{"compound": "monoclinic hafnium oxide", "space_group": "P21/c", "system": "C_O–W_Hf pair, C1-symmetric defect at the 3-fold O site, q = 0", "method": "PBEsol at r²SCAN's lattice", "length of the defect's C-W bond [Å]": 1.786}